compound & symmetry & system & method & result \\
\hline
La8PtAs3Te4 & R-3m & S substituting for Te (site 1 of 2), 1 in 8 & r2SCAN & lattice constant a 8.865 angstrom; c 22.07 angstrom; avg. dopant–NN distance (6 neighbors) 3.133 angstrom; ΔV/V (per-atom volumes) -1.758 % \\
BCNiTb & P4/nmm & Ag dopant on a Ni site, substitution level 1/8 & PBEsol & lattice constant a 3.529 angstrom; c 7.557 angstrom; avg. dopant–NN distance (4 neighbors) 2.250 angstrom; ΔV/V (per-atom volumes) 2.321 % \\
antiperovskite Sr3SnO & Pm-3m & As substituting for Sn, 25% As & r2SCAN & lattice constant a 5.109 angstrom; avg. dopant–NN distance (12 neighbors) 3.611 angstrom; ΔV/V (per-atom volumes) -2.197 % \\
Hf2Zr2C3 & P-1 & N substituting for C (next to 3 Hf and 3 Zr), 1 in 12 & r2SCAN & lattice constant a 3.307 angstrom; unit-cell parameter b 5.696 angstrom; c 5.718 angstrom; avg. dopant–NN distance (6 neighbors) 2.304 angstrom; ΔV/V (per-atom volumes) -0.611 % \\